First-principles data

Task: estimate the DFT (PBEsol) result for ZnSiBi$_{2}$ (#123).
Answer: lattice parameter a 3.657 angstrom, unit-cell edge length c 6.912 angstrom, D$_{calc}$ 9.188 g/cc and average nearest-neighbour interatomic distance 3.096 angstrom

Q: What does r2SCAN+rVV10 give for KLaFeTaO$_{6}$ (#99) (with the lattice vectors of KLaAlTaO$_{6}$)?
A: The magnetic moment is 0.5 μB per atom.

Task: estimate the DFT (PBEsol) result for Hf$_{5}$CN$_{4}$ (#166) ((0001) plane strained biaxially by -0.8%).
Answer: DOS near E$_{F}$ (about ±0.2 eV) 0.274 states/eV per atom, strain energy E$_{s}$ 2.370 meV atom⁻¹ and average in-plane normal stress (+ tensile, − compressive) -4.151 GPa

Q: What does r2SCAN meta-GGA give for ZnHgSeTe (#156) (remark: without LO-TO splitting)?
A: The highest-frequency Γ mode without LO–TO splitting is 174 1/cm.

Task: estimate the r2SCAN+rVV10 result for Ge$_{4}$SSe$_{2}$Te (#6) ((001) plane strained biaxially by +1.5%).
Answer: computed minimum vertical band gap 0.977 eV

Q: What does DFT (PBEsol) give for LiCo2O4 (Imma)?
A: The mean atomic volume is 9 Å³/atom.

Task: estimate the HSE06 hybrid DFT result for BiSi2NbO8 (I-4m2) (+0.75% uniaxial strain along [001]).
Answer: computed E$_{gap}$ 2.1 eV

Task: estimate the PBE+D3(BJ) result for BiI$_{3}$ (#12).
Answer: average I-site bond length (2 nearest neighbors) 3.094 angstrom